compound; space group; theory; ⟨ε2^inter⟩ (800–2500 nm)
orthorhombic Ca2Co2Ir3B4; Fmmm; r2SCAN; 29
SmIrGe2; Immm; r2SCAN; 25
monoclinic Y6Ge2SiSe3; C2/m; r2SCAN+rVV10; 13
W3Al2Si4; C2; r2SCAN; 11